Calculated properties

Compound	Symmetry	System	Functional	Remark	Result
(001)-oriented FePTe surface	#14	film 13.7 angstroms in thickness	DFT-HSE06	-	theoretical band-gap energy 0.0 eV
A15 AuTa3	#223	Cu_Ta center, 1 out of 24	DFT-r2SCAN	-	density of states within about 0.4 eV of the Fermi energy 0.921 states/eV per atom
(100)-oriented Mn2GdSi2 surface	#139	film 7.7 angstroms in thickness	HSE03	-	net spin moment 2.9 μB/atom
ordered LaZnSi0.25Ge0.75	#44	-	DFT-r2SCAN	-	incompressibility 78 GPa
Y6RuRh5	Cmmm	neutral Ru-on-Y antisite (next to 6 Rh and 2 Ru), 36-atom cell	DFT-r2SCAN	-	average outward relaxation of the first-neighbor shell around the defect -0.066 angstrom; largest host-atom relaxation distance 0.209 angstrom
(101)-oriented GaNb4Ge surface	#124	film 6.0 angstroms in thickness	DFT-r2SCAN	-	work function φ 3.9 eV
RhMo2Ta3	#123	W_Mo center, 1 out of 8	DFT (LDA)	doubtful: it includes the strain energy of another functional's geometry	substitution energy E_sub 0.2 eV
ordered Ga0.6Al0.4P0.6Sb0.4	#44	-	DFT-r2SCAN	-	mean atomic volume 24 Å3/atom
CuInAl4O8	F-43m	neutral F interstitial, 28-atom cell	DFT-HSE06	-	theoretical E_LUMO − E_HOMO 1.116 eV; total spin magnetic moment of the cell 1 μ_B; highest spin moment of any atom 0.763 μ_B
tetragonal WBaO4	-	Gd_W center, 1 out of 4	DFT-r2SCAN	-	theoretical largest Eg near the Fermi energy 2.719 eV; theoretical E_LUMO − E_HOMO 0.559 eV
Ni3Cu2Al	C2/m	-	DFT-HSE06	doubtful	density of states within about 0.4 eV of the Fermi energy 0.260 states/eV per atom
Ni2SrGe	#194	neutral Ge_Ni center, relative to the pure elements, supercell of 32 atoms	MACE-MPA-0 (machine-learned potential)	-	energy of formation 0.1 eV
Ni2LiP2	#139	Cd_Li center, 1 out of 5	optB86b-vdW	-	density of states within about 0.4 eV of the Fermi energy 0.498 states/eV per atom
ZrBrCl	P21/m	sheet, 1 layer	r2SCAN+D3(BJ)	-	theoretical lowest direct bandgap 0.702 eV
Pt2ZrS2Se4	#8	two-dimensional crystal, 4-layer-thick film	HSE06+D3	doubtful	electron affinity (EA) 4.8 eV
Cu3Na2Ge4O12	#2	Sb_Ge center (5-fold site), 1 out of 8	DFT-PBEsol	not the ground state	total spin magnetic moment of the cell 5 μ_B; highest spin moment of any atom 0.574 μ_B